{"compound": "monoclinic SnSi5Ge6", "space_group": "C2, no. 5", "system": "under biaxial strain of -2% in the (010) plane", "method": "PBE", "mean electron mass [electron masses]": 0.27}
{"compound": "monoclinic YSc2AlN4", "space_group": "C2, no. 5", "method": "PBEsol", "remark": "doubtful: the gap is so narrow that the bands may be inverted", "mean electron mass [electron masses]": 0.26}
{"compound": "Ge3Si3N8", "space_group": "Imm2", "method": "mBJ", "mean electron mass [electron masses]": 0.39}
{"compound": "monoclinic ordered GaP0.2As0.6Sb0.2", "space_group": "Cm, no. 8", "method": "PBE+D3(BJ)", "remark": "doubtful: the gap is so narrow that the bands may be inverted", "mean electron mass [electron masses]": 0.02}
{"compound": "monoclinic Cd5HgS6", "space_group": "Cm, no. 8", "method": "PBE", "mean electron mass [electron masses]": 0.09}
{"compound": "hexagonal AlN", "space_group": "P63/mmc, no. 194", "system": "at 1.5 GPa", "method": "LDA", "mean electron mass [electron masses]": 0.28}
{"compound": "WSTe", "space_group": "Cm", "system": "-2.4% uniaxial strain along [100], other dimensions held", "method": "LDA", "remark": "doubtful", "mean electron mass [electron masses]": 0.52}
{"compound": "SnGeSe4", "space_group": "I-4", "system": "+1.5% biaxial strain in the (001) plane, other dimensions held", "method": "MS2", "mean electron mass [electron masses]": 0.32}